aluminum orthoniobate [I4_1/a]
functional: GGA-PBE
shear modulus (VRH average): 57.48 GPa
isotropic Young's modulus in the Voigt–Reuss–Hill (VRH) scheme: 157.7 GPa
polycrystalline Poisson's ratio ν (Hill average): 0.371
longitudinal sound velocity vl (polycrystalline): 7.383 km/s
isotropic aggregate VS: 3.339 km/s

Mg4ZrSiO8 [C2/m]
functional: MACE-MPA-0 (machine-learned potential)
shear modulus (VRH average): 74.13 GPa
isotropic Young's modulus in the Voigt–Reuss–Hill (VRH) scheme: 189.6 GPa
polycrystalline Poisson's ratio ν (Hill average): 0.279
longitudinal sound velocity vl (polycrystalline): 8.116 km/s
isotropic aggregate VS: 4.496 km/s
θD^el: 667.6 K